crystal & case & theory & remark & (+3/+1) charge transition level above the a-In3GaZn2O8 VBM [eV] \\
\hline
O vacancy with added H near the amorphous HfO2/amorphous In3GaZn2O8 interface & 0.1 Å into the a-HfO2 from interface 1 & TASK & one site in one model; the glass itself may hold the carrier; the passivant doesn't stay bonded at the defect; includes a wider rearrangement of the stack; the same calculation in HSE06 missed its lab check & 2.06 \\